DFT-HSE06 gives oxygen interstitial close to the amorphous HfO₂/amorphous InGa₃Zn₂O₈ interface (0.2 Å into amorphous InGa₃Zn₂O₈ from interface 1, bonded to 1 Hf + 1 O + 1 Zn at charge 0 and to 1 Hf + 1 In + 1 Zn at charge -2) (remark: one site in one model; a metastable level; the glass itself may hold the carrier; not converged with the cell's size; this method missed its lab check; includes rebonding) a ΔQ between the relaxed geometries of charge states 0 and -1 of 23.2 amu^½ Å.
r2SCAN+rVV10 gives a single Ag adatom on diamond(111) with one H on each top C atom an adatom–H bond length (shortest) at the lowest-barrier diffusion transition state of 2.30 Å, a transition-state height above the clean surface's topmost atom, for the lowest-barrier hop of 1.94 Å, a Bader charge at the transition state of the lowest-barrier hop of -0.03 e and a Hirshfeld spin moment (absolute value) of the diffusing adatom at the top of the lowest hopping barrier of 0.80 Bohr magnetons.
r2SCAN+rVV10 predicts that an F atom (bonded to In of the surface) of the adsorbed product of the step WF6 → WF5* + F* on bare, unpassivated (110) InAs (surface coverage 0.64 nm⁻²) (remark: the product may have lower forms) has an adsorbate–surface F–In bond length of 1.98 Å and a height above the topmost non-hydrogen atom of the adsorbate-free surface of 1.2 Å.
r2SCAN+rVV10//rev-vdW-DF2 predicts that the reaction TiCl4* + SiH3* → TiCl3* + SiH3Cl* on Si/Ti-terminated Ti5Si3(0001) (remark: this method puts whole depositions too far uphill; run without spin, with rev-vdW-DF2's change with spin added; the program warned about an electronic state) has a ΔE of reaction with adsorbates at infinite separation of -0.81 eV.
r2SCAN ΔSCF on r2SCAN+rVV10 geometries predicts that an O atom (in C4H10AlO3; bonded to O and C; accepting an H bond from O) of the adsorbed product of the step O-AlEt2* + O3 → O-AlEt(CH2CH2-OOOH)* (earlier: AlEt3 monomer binds at O-H and loses Et as C2H6) on α-cristobalite SiO₂(101) surface with 4.9 single silanol groups per nm² (surface coverage 0.61 nm⁻²) (remark: its lab check passed, but had no case like this; the product may have lower forms; less sure, as electrons probably drifted into a level that the hole pulls down) has an O 1s core ionization energy (relative to the vacuum level of the surface with no adsorbate, calibrated using one experimental peak) of 538.81 eV, an O 1s binding energy shift relative to the substrate peak of 0.84 eV and a final-state contribution to the O 1s core-level shift relative to the substrate peak of -0.59 eV.
PBEsol + Kubo-Greenwood predicts that antisite mixing between the sublattices of orthorhombic Al-Ti compound Al₂Ti in Cmmm, no. 65 (S = -0.01 on a scale from 0 (random) to 1 (ordered), ferromagnetic start, static atoms, directional average, majority and minority spin currents in parallel) (remark: not checked against measurements; spin mixing could raise it; relaxed without spin) has a residual (zero-temperature) resistivity of 145 uOhm cm.
r2SCAN+rVV10 gives W diffusion in bulk Ru (remark: the same calculation in r2SCAN missed its lab check) an energy of W in the substitutional position above its ground-state configuration there of 0.00 eV and a relative energy of the substitutional W–vacancy pair on Ru sites, referenced to the most stable W state there of 3.00 eV.
DFT-r2SCAN gives an O atom (bonded to 3 Ga; 3.74 Å from the defect) at interstitial H (charge -1; as a hydroxyl; nearest metals Zn at 2.3 Å, Ga at 2.4 Å, Zn at 2.9 Å, Ga at 2.9 Å and Ga at 3.1 Å) in amorphous gallium-zinc oxide (2:1 Ga:Zn) (remark: not checked against measurements; a learned potential made the glass; metals trap two of the electrons; includes a lasting rearrangement of the glass; without the cell's charged background, about 0.2 eV higher per unit of positive charge; with the core hole its sign may differ) an O 1s XPS binding energy shift (initial-state approximation) referenced to the mean of all O sites in the defect-free film of -0.69 eV and an initial-state O 1s core-level shift (CLS) from the same atom's binding energy in the pristine structure of -0.29 eV.
r2SCAN+rVV10 gives a freestanding (011)-oriented antipolar Pbca Hf₀.₅Zr₀.₅O₂ thin film with a thickness of 8 cation layers (indexing cell: 10.0 × 5.2 × 5.1 Å, cation order: alternating Hf/Zr planes, H₂O coverage: 3 per 73 Å² cell on each face) (remark: not checked against measurements; sensitive to the arrangement of H) a mean d(M–O_3c) on the higher-E_vac face of 2.13 Å, an average net Bader charge of O with 3 cation neighbors at the face with the higher E_vac of -1.32 e, an average bond length of OH bonded to 1 cation on the surface with the higher vacuum level of 1.99 Å, an average net Bader charge of OH with 1 cation neighbor at the higher-vacuum-level surface of -0.66 e, an average bond length of OH bonded to 2 cations on the surface with the higher vacuum level of 2.17 Å and an average Bader charge of OH bonded to 2 cations on the surface with the higher vacuum level of -0.69 e.
PBEsol ΔSCF on r2SCAN+rVV10 geometries gives a C atom (bonded to H and 2 C; one of 3 alike) of intact adsorbed pyridine on β-Ga₂O₃ (010) surface without adsorbates (surface coverage 0.73 nm⁻²) (remark: not checked against measurements; the surface is metastable, as it has a lower form) a core-level C 1s binding-energy shift relative to C bonded to H and 2 C in gaseous pyridine, a mean over 3 such atoms of 0.63 eV.
HSE06 on r2SCAN geometries gives a Ga atom (bonded to 4 O; 3.48 Å from the defect) at an O vacancy holding one H (charge +1; as H on metal; the missing O was bonded to 1 In and 2 Ga; nearest metals Ga at 1.8 Å, Ga at 2.2 Å, In at 3.3 Å, In at 3.4 Å and Ga at 3.5 Å) in In-Ga-Zn oxide (amorphous, 1:2:1 metal atomic ratio) (remark: such values missed their lab check; a learned potential made the glass) a ⁷¹Ga quadrupole coupling constant (C_Q) of -13.8 MHz.
r2SCAN on HSE06 geometries gives S on C's site next to a vacancy of C in 4H-SiC in P63mc (4H polytype, charge +1, spin 1/2, on the hexagonal site of C and the quasi-cubic site of C, about Cs symmetry, nucleus: Si with 4 C at 1.87 to 1.90 Å, 3.07 Å from the atom with the most spin, mean of 2 alike) a local spin population from Voronoi analysis of 0.013 electrons.